Calculations on S on Si's site at the extrinsic stacking fault on (111) in Si (Fd-3m) (charge 0) with PBEsol on rescaled r2SCAN geometries (VASP) (remark: not checked against measurements) yield a segregation energy (on the site nearest the fault plane, negative if bound) of -0.070 eV and a segregation energy (on the lowest site near the fault, negative if bound) of -0.094 eV.

Calculations on Mo at the Σ7 STGB (boundary plane (21-30), tilt axis [0001]) in hcp Ru (substituting for Ru, 3.28 solute atoms per nm²) with DFT (r2SCAN) yield a shortest Mo-Ru distance of 2.64 Å, a Bader charge of the Mo solute of 0.81 e and an expansion normal to the boundary, relative to the clean one of 0.02 Å.

Calculations on interstitial Ta in monoclinic HfO2 (P21/c) (net spin 0 μB at charge +1 and 1 μB at charge 0) with DFT (r2SCAN) (remark: from an extrapolated curve; such values missed their lab check) yield a relaxation energy (charge 0, from the geometry of charge +1) of 1.19 eV and a Huang Rhys factor (charge 0, from the geometry of charge +1) of 43.

With r2SCAN on HSE06 geometries, we obtain for Mn on Ga's site in InGaZnO4 (P2/m) (Ga and Zn ordered in rows, charge +1, spin 3/2, about Cs symmetry, nucleus: In with 6 O at 2.13 to 2.26 Å, 3.62 Å from the atom with the most spin, mean of 2 alike) (remark: the isotropic part lacks core polarization) an isotropic ¹¹⁵In hyperfine coupling a of 11.4 MHz and an axial ¹¹⁵In hyperfine coupling b (A∥ = a + 2b) of 1.02 MHz.